- tetragonal bismuth oxychloride, nanosheet, 1L: MACE-MPA-0+D3(BJ) (machine-learned potential) ΔEf -1.49 eV per atom